{"compound": "WMoSTe3", "space_group": "P3m1", "system": "neutral S-on-Te antisite (site 6 of 6), 48-atom cell, from the pure elements", "method": "r2SCAN+rVV10", "defect formation enthalpy ΔHf [eV]": -1.17}
{"compound": "BaAg4Sb2 (barium silver antimonide)", "space_group": "P4_2/mnm, no. 136", "method": "vdW-DF3-opt2", "remark": "doubtful: it includes the strain energy of another functional's geometry", "ΔHf [eV/atom]": -0.32}
{"compound": "Cu3PS4", "space_group": "Pmn21", "system": "Cr substituting for Cu (site 1 of 2), 16.7% Cr", "method": "DD-r2SCANH", "calculated largest gap near EF [eV]": 1.512, "calculated E_LUMO − E_HOMO [eV]": 1.512, "net magnetic moment of the simulation cell (spin only) [μB]": 5, "maximum local spin moment [μB]": 3.994}
{"compound": "Sc-Rh-Cu compound ScRhCu2", "space_group": "P4/mmm, no. 123", "system": "neutral V_Rh center, 32 atoms per supercell", "method": "DFT (PBEsol)", "density of states within about 0.4 eV of the Fermi energy [states/eV per atom]": 0.353}